short-circuited SrRuO3/PbTiO3/SrRuO3 (001) capacitor with a tetragonal P4mm film and SrO-terminated electrodes, 17 cation planes thick, ending in TiO2, cubic perovskite SrRuO3 strained to fit the film, abrupt single-domain model, with Al in place of all the outermost cations at its top interface, polarized toward the top interface; RPBE on r²SCAN+rVV10 geometries (remark: not checked against measurements; carriers spilled into the film in r2SCAN+rVV10, so barriers and fields reflect a pinned band edge, not the interface; sensitive to spin in the reference capacitor; carriers spilled into the film in r2SCAN+rVV10, so barriers and fields reflect a pinned band edge, not the interface in the reference capacitor); shift of the top interface's electron barrier from the stoichiometric interface's: 0.92 eV
shorted metal-ferroelectric-metal structure of Pca2_1 Hf0.5Zr0.5O2(001) with W(110) as top and bottom electrodes, 8 cation planes thick, ordered alloy, bcc W strained to fit the film, abrupt single-domain model, polarization counted from cubic fluorite, with 1/2 O removed for each outermost cation at its top interface, polarized away from the top interface; LDA on r²SCAN+rVV10 geometries (remark: not checked against measurements); shift of the top interface's electron barrier from the stoichiometric interface's: -0.01 eV
a shorted capacitor of wurtzite Al0.67Sc0.33N (0001) between Ti-ended TiN(111) electrodes, 8 cation planes thick, ordered alloy with zigzag chains of the rarer cation, rock-salt TiN strained to fit the film, abrupt single-domain model, with 1 N added for each outermost cation at its top interface, polarized away from the top interface; RPBE on r²SCAN+rVV10 geometries (remark: not checked against measurements; the electrode is strained by up to 5.6%; an electrode reconstructed); shift of the top interface's electron barrier from the stoichiometric interface's: 1.26 eV
shorted metal-ferroelectric-metal structure of Pca2_1 Hf0.5Zr0.5O2(001) with Mo(110) as top and bottom electrodes, 8 cation planes thick, ordered alloy, bcc Mo strained to fit the film, abrupt single-domain model, polarization counted from cubic fluorite, with 1/2 F added for each outermost cation at its top interface, polarized away from the top interface; r²SCAN+rVV10 (remark: not checked against measurements); shift of the top interface's electron barrier from the stoichiometric interface's: -0.22 eV
orthorhombic (Pca2_1) Hf0.5Zr0.5O2(001) ferroelectric capacitor with Ti-terminated TiN(111) electrodes at zero bias, 8 cation planes thick, ordered alloy, rock-salt TiN strained to fit the film, abrupt single-domain model, polarization counted from cubic fluorite, with 1/6 O added for each outermost cation at its top interface, polarized away from the top interface; r²SCAN+rVV10 (remark: not checked against measurements; the film became distorted at an interface; the reference film became distorted at an interface); shift of the top interface's electron barrier from the stoichiometric interface's: -0.05 eV
ferroelectric t-PbTiO3(001) (P4mm) between (001)-oriented platinum plates with no voltage across them, 17 cation planes thick, ending in PbO, fcc Pt strained to fit the film, abrupt single-domain model, with La in place of all the outermost cations at its top interface, polarized toward the top interface; RPBE on r²SCAN+rVV10 geometries (remark: not checked against measurements; carriers spilled into the film in r2SCAN+rVV10, so barriers and fields reflect a pinned band edge, not the interface); shift of the top interface's electron barrier from the stoichiometric interface's: -1.14 eV
shorted metal-ferroelectric-metal structure of Pca2_1 Hf0.5Zr0.5O2(111) with Ru(0001) as top and bottom electrodes, 6 cation planes thick, ordered alloy, hcp Ru strained to fit the film, abrupt single-domain model, polarization counted from cubic fluorite, with 1/2 O added and 1/2 H added for each outermost cation at its top interface, polarized toward the top interface; r²SCAN+rVV10 (remark: not checked against measurements; the film became distorted at an interface); shift of the top interface's electron barrier from the stoichiometric interface's: 0.60 eV
wurtzite Al0.67Sc0.33N(0001) capacitor with short-circuited Al(111) electrodes, 8 cation planes thick, ordered alloy with zigzag chains of the rarer cation, fcc Al strained to fit the film, abrupt single-domain model, with 1/3 H added for each outermost cation at its top interface, polarized toward the top interface; LDA on r²SCAN+rVV10 geometries (remark: not checked against measurements; an electrode reconstructed; an electrode reconstructed in the reference capacitor); shift of the top interface's electron barrier from the stoichiometric interface's: -0.22 eV